crystal & system & functional & remark & result \\
\hline
reaction Ir(CH2CHCHCH2)(Cp)* → Ir(CH2CHCCH2)(Cp)* + H* on Ir(111) precovered with 7.4 O per nm² & slab cell with a surface area of 1.61 nm² & harmonic transition-state theory on rev-vdW-DF2 & this method missed its lab check on clean surfaces' barriers; any barrier to entering the layer is left out; may be too fast, as any rise to the separated fragments isn't counted & log10 of the reactive uptake coefficient at 300 °C, excluding site blocking by the layer 0.0 \\
SiCl$_{4}$* → SiCl$_{3}$* + Cl* step on Co/Si-terminated CoSi(100) carrying 2.6 preadsorbed acetylacetonate (acac) ligands per nm² & 1.56 nm² cell, acac: acetylacetonate & harmonic transition-state theory on RPBE//rev-vdW-DF2 & may be too fast, as any rise to the separated fragments isn't counted & log10 of the reactive uptake coefficient at 300 °C, excluding site blocking by the layer -22.7 \\
C54-TiSi$_{2}$(111) surface step SiHCl$_{3}$(a) → SiCl$_{3}$(a) + H(a) (Si-terminated, 1.7 C$_{6}$H$_{6}$/nm² preadsorbed) & slab cell with a surface area of 1.82 nm² & harmonic transition-state theory on optB88-vdW//rev-vdW-DF2 & the same calculation in rev-vdW-DF2 missed its lab check on clean surfaces' barriers; any barrier to entering the layer is left out; no saddle, as the path falls straight to the products; may be too fast, as any rise to the separated fragments isn't counted & log10 of the reactive uptake coefficient at 300 °C, excluding site blocking by the layer 0.0 \\
SiH$_{2}$Cl$_{2}$* → SiH$_{2}$Cl* + Cl* on O-precovered, Si-terminated tetragonal WSi$_{2}$(112) (12.9 O/nm²) & slab cell with a surface area of 1.24 nm² & harmonic transition-state theory on rev-vdW-DF2 & this method missed its lab check on clean surfaces' barriers; the barrier may be too high, as the path starts above the reactants' lowest state; the surface itself rearranges; the layer rearranges into a higher form than its reference, and a lower one may exist; may include a further rebuilding of the surface & log10 of the reactive uptake coefficient at 300 °C, excluding site blocking by the layer -22.8 \\
reaction Mo(CH2CHCH2)Cp(CO)2* → Mo(CH2CHCH2)(CO)2* + (Cp)* on Mo(321) precovered with 10.8 NH per nm² & slab cell with a surface area of 1.67 nm² & harmonic transition-state theory on RPBE//rev-vdW-DF2 & the path may rise further; only an estimate, as no saddle converged; may be too fast, as any rise to the separated fragments isn't counted & log10 of the reactive uptake coefficient at 300 °C, excluding site blocking by the layer -32.1 \\
HCHO* dissociation into HCO* + H* on the Ru(0001) surface at an acac coverage of 2.5 nm⁻² & 1.59 nm² cell, acac: acetylacetonate & harmonic transition-state theory on rev-vdW-DF2 & this method missed its lab check on clean surfaces' barriers; any barrier to entering the layer is left out & log10 of the reactive uptake coefficient at 300 °C, excluding site blocking by the layer 0.0 \\
reaction Rh(EtCp)(cod)* → Rh(cyclo[CCH2CH2CHCHCH2CH2CH])(EtCp)* + H* on Rh(211) precovered with 7.9 NH per nm² & 1.78 nm² cell, cod: 1,5-cyclooctadiene & harmonic transition-state theory on r2SCAN+rVV10//rev-vdW-DF2 & the same calculation in rev-vdW-DF2 missed its lab check on clean surfaces' barriers; any barrier to entering the layer is left out; the slab's lower magnetic state isn't used; may be too fast, as any rise to the separated fragments isn't counted & log10 of the reactive uptake coefficient at 300 °C, excluding site blocking by the layer 0.0 \\
reaction Ni(iPr-amd)2* → Ni(CH3CH(CH2)NC(CH3)NCH(CH3)CH3)(iPr-amd)* + H* on Al/Ni-terminated NiAl(110) precovered with 21.9 Ni per nm² & 1.64 nm² cell, iPr-amd: N,N'-diisopropylacetamidinate & harmonic transition-state theory on RPBE//rev-vdW-DF2 & the barrier may be far too high, as the path may not begin at the reactant's lowest pose; the surface itself rearranges; the program warned about an electronic state; may be too fast, as any rise to the separated fragments isn't counted & log10 of the reaction probability per incident gas molecule at 300 °C -10.1 \\